First-principles data

a learned potential, quasi-harmonic to first order, on a structure that the potential relaxed and DFT didn't run on RbBa4O4 in No. 87 finished: mean linear thermal expansion at 300 K by a learned potential = 15.5 10⁻⁶/K, mean Grüneisen parameter at 300 K by a learned potential = 1.39, thermal pressure coefficient at 300 K by a learned potential = 2.21 MPa/K, thermal expansion along a at 300 K by a learned potential = 19.2 10⁻⁶/K, thermal expansion along b at 300 K by a learned potential = 19.2 10⁻⁶/K, thermal expansion along c at 300 K by a learned potential = 8.3 10⁻⁶/K
a learned potential, quasi-harmonic to first order, on a structure that the potential relaxed and DFT didn't run on T′-La2CuO4 finished: mean linear thermal expansion at 300 K by a learned potential = 10.2 10⁻⁶/K, mean linear thermal expansion from 300 to 1000 K by a learned potential = 11.3 10⁻⁶/K, mean Grüneisen parameter at 300 K by a learned potential = 1.73, thermal pressure coefficient at 300 K by a learned potential = 4.23 MPa/K, thermal expansion along a at 300 K by a learned potential = 9.1 10⁻⁶/K, thermal expansion along b at 300 K by a learned potential = 9.1 10⁻⁶/K [observed: La2CuO4 (Cmce): linear thermal expansion coefficient = 13.8 10⁻⁶/K (293 to 1273 K, mean value)]